Simulation summary

Q: What does r²SCAN give for ordered In0.8Ga0.2P0.4As0.6(1 0 0) [#5] (9.3-Å-thick slab)?
A: The E_surf is 0.92 J m⁻².

Task: estimate the GGA-PBEsol result for Si substituting for Ga in Sr3Ga3Ge2TaO14 [P321] (1 in 6).
Answer: substitution energy E_sub -0.86 eV

Task: estimate the PET-OMAD-S (machine-learned potential) result for HfSi3Ge3C7 [#8].
Answer: B0 182 GPa

Q: What does GGA-PBEsol give for Sn substituting for Y in Y2Si2O7 [P21/m] (1 in 8)?
A: The total spin moment per cell is 1 Bohr magnetons and the highest spin moment of any atom is 0.212 Bohr magnetons.

Q: What does HSEsol give for the (100) surface of Cd3Hg2S3Se2 [C2] (4.7 Å film)?
A: The computed minimum vertical band gap is 3.149 eV.

Q: What does DFT-LDA give for Al-site Zn (Zn_Al) (12-fold site) in Ti2Co3Al3 [#99] (substituted fraction x = 1/12) (remark: doubtful: it includes the strain energy of another functional's geometry)?
A: The substitution energy E_sub is 0.35 eV.

Q: What does HSE give for Ruddlesden-Popper Ba2ZrO4?
A: The computed largest gap near EF is 4.624 eV and the computed gap between the highest occupied and lowest unoccupied levels is 4.624 eV.

Q: What does r2SCAN+D3(BJ)-ATM+SOC give for TaZn3 [#187]?
A: The DOS near EF (about ±0.4 eV) is 0.483 states/eV per atom.